DFT results

According to DFT (r2SCAN), TiAu6In in #12 has a lattice constant a of 9.162 Å, a lattice constant b of 4.130 Å, a lattice constant c of 8.289 Å, a density of 15.78 g/cm³, a mean distance to the nearest neighbour of 2.864 Å and a β of the conventional cell of 115.6 °. At the DFT (r2SCAN) level, Li3N in P6/mmm (-2% biaxial strain in the (0001) plane) shows a lattice constant a of 3.537 Å, a lattice constant c of 3.863 Å, a density of 1.382 g/cm³, a mean distance to the nearest neighbour of 1.987 Å, a shortest distance from Li to its first shell of neighbours of 1.931 Å and a longest distance from Li to its first shell of neighbours of 2.042 Å. Experimentally, unstrained Li3N (P6/mmm) has a density of 1.28 g/cm³. Experimentally, unstrained Li3N (α, P6/mmm) has a = 3.648, c = 3.875 Å. At the DFT (r2SCAN) level, PtCuPTe2 in #36 shows a lattice constant a of 3.987 Å, a lattice constant b of 17.34 Å, a lattice constant c of 6.252 Å, a density of 8.375 g/cm³ and a mean distance to the nearest neighbour of 2.485 Å. At the DFT (r2SCAN) level, CuNi2IO6 in #146 shows a lattice constant a of 5.150 Å, a lattice constant c of 14.00 Å, a density of 6.254 g/cm³ and a mean distance to the nearest neighbour of 1.979 Å. According to DFT (r2SCAN), Ba3FeSn2O9 in #164 has a lattice constant a of 5.760 Å, a lattice constant c of 7.068 Å, a density of 6.943 g/cm³, a mean distance to the nearest neighbour of 2.177 Å, a shortest distance from Fe to its first shell of neighbours of 1.974 Å and a longest distance from Fe to its first shell of neighbours of 1.974 Å. At the DFT (PBEsol) level, Sr2FeIr4Ge3 in #115 (uniaxial strain ∥ [110]: -1.5%) shows a lattice constant a of 4.171 Å, a lattice constant c of 10.40 Å, a density of 11.18 g/cm³, a mean distance to the nearest neighbour of 2.618 Å, a shortest distance from Fe to its first shell of neighbours of 2.478 Å and a longest distance from Fe to its first shell of neighbours of 2.478 Å. According to DFT (r2SCAN), SnSeO in #144 ((0001) in-plane biaxial strain of -1%) has a lattice constant a of 6.108 Å, a lattice constant c of 6.966 Å, a density of 4.729 g/cm³, a mean distance to the nearest neighbour of 2.146 Å, a shortest distance from Sn to its first shell of neighbours of 1.961 Å and a longest distance from Sn to its first shell of neighbours of 1.979 Å. According to hybrid DFT (HSE06), Tl2Cu2ZrSe4 in C2/m has a lattice constant a of 14.43 Å, a lattice constant b of 3.939 Å, a lattice constant c of 7.963 Å, a density of 7.310 g/cm³, a mean distance to the nearest neighbour of 2.648 Å and a β of the conventional cell of 108.9 °.